First-principles data

## AlMnOs2 (Fm-3m, cubic)
r²SCAN results
net magnetic moment: 0.0 μB/atom

## WBeN2 (P63mc, hexagonal)
r²SCAN results
net magnetic moment: 0.0 μB/atom

## K4Li3Be3BF16 (Cc, monoclinic)
r²SCAN+rVV10 results
net magnetic moment: 0.0 μB/atom

## NaCN (Imm2, orthorhombic)
r²SCAN+rVV10 results
net magnetic moment: 0.0 μB/atom